r²SCAN gives MnNi4In (F-43m) a m(Mn) of 3.98 Bohr magnetons, a m(Ni) of 0.49 Bohr magnetons and a m(In) of -0.04 Bohr magnetons. r²SCAN gives UOs$_{2}$ (#227) a m(U) of 1.90 Bohr magnetons and a m(Os) of -0.10 Bohr magnetons.